DFT results

Formula, System, Theory, Remark, "kr,H/kr,D at 125 °C", "kr,H/kr,D at 400 °C"
O-vacancy defect near the interface of an amorphous HfO₂ film on amorphous SiO₂, "1.4 Å into the amorphous SiO2 from interface 2, total charge +1, reaction: H in the O vacancy → the vacancy + H on a nearby anion", r²SCAN + harmonic transition-state theory, "one path at one site in one model; an end point may not be fully relaxed; may include a change elsewhere in the stack; more than one step, with one saddle converged; only H's modes are counted; no tunnelling; not checked against measurements", 3.8, 2.3
Si₂Ge-back-bonded Ge dangling bond near the interface of SiO₂ with strain-free Si₀.₇₅Ge₀.₂₅(001), "1.4 Å into the Si0.75Ge0.25 from interface 1, total charge 0, reaction: Ge• + H2O → Ge-OH + H", r²SCAN + harmonic transition-state theory, "one path at one site in one model; the released atom ends up bonded, not free; more than one step, with one saddle converged; the products have a lower arrangement; only H's modes are counted; no tunnelling; not checked against measurements", 2.4, 1.8
N vacancy near the interface of SiO₂ on the polar faces of GaN, "5.9 Å into the GaN from interface 2, the N face, (000-1), of GaN against SiO2, total charge +1, reaction: the N vacancy + H2 → 2 H on its cations", r²SCAN + harmonic transition-state theory, one path at one site in one model; the H2 is bound to the site; only H's modes are counted; no tunnelling; not checked against measurements, 1.4, 1.4
an O vacancy near the interface of Al2O3 on As-terminated GaAs(001), "2.5 Å into the amorphous Al2O3 from interface 1, the upper As-terminated (001) face of GaAs against Al2O3, total charge +1, reaction: H in the O vacancy → the vacancy + H on a nearby anion", r²SCAN + harmonic transition-state theory, one path at one site in one model; the products have a lower arrangement; only H's modes are counted; no tunnelling; not checked against measurements, 3.4, 2.2
O vacancy near the interface of SiO₂ on the polar faces of Al₀.₂₅Ga₀.₇₅N, "5.9 Å into the amorphous SiO2 from interface 1, the metal face, (0001), of Al0.25Ga0.75N against SiO2, total charge 0, reaction: among the atoms of Si-Si + H2, a step that breaks H-H and forms Si-H and Si-H", r²SCAN + harmonic transition-state theory, one path at one site in one model; a more direct path may be much lower; may include a change elsewhere in the stack; only H's modes are counted; no tunnelling; not checked against measurements, 2.6, 1.9
Ga DB backed by three N atoms near the Al₀.₂₅Ga₀.₇₅N(0001)/Al₂O₃ interface, "0.9 Å into the Al0.25Ga0.75N from interface 1, the Ga face, (0001), of Al0.25Ga0.75N against Al2O3, total charge 0, reaction: among the atoms of Ga-F + H2O, a step that breaks Ga-F, O-Al, Al-F and O-H and forms O-H, Al-O and Al-F", r²SCAN + harmonic transition-state theory, one path at one site in one model; a more direct path may be much lower; only H's modes are counted; no tunnelling; not checked against measurements, 1.2, 1.2
"near-interface Si dangling bond backed by three O, SiO₂ on Si₀.₅Ge₀.₅(001) strained to Si", "3.6 Å into the amorphous SiO2 from interface 2, total charge 0, reaction: Si-F + H2O → Si-OH + HF", r²SCAN + harmonic transition-state theory, one path at one site in one model; the products have a lower arrangement; only H's modes are counted; no tunnelling; not checked against measurements, 3.0, 2.1
first-layer C_Si antisite with one dangling bond and three C nearest neighbors close to the SiO₂ interface on the polar surfaces of 4H-SiC (model 4), "0.9 Å into the 4H-SiC from interface 1, the Si face, (0001), of 4H-SiC against SiO2, total charge -1, reaction: C-H → bare C + H in a nearby bond", r²SCAN + harmonic transition-state theory, "one path at one site in one model; the bonds that change differ from those named; the products have a lower arrangement; only H's modes are counted, with one too many at the saddle; no tunnelling; the same calculation in HSE06 missed its lab check", 1.3, 1.1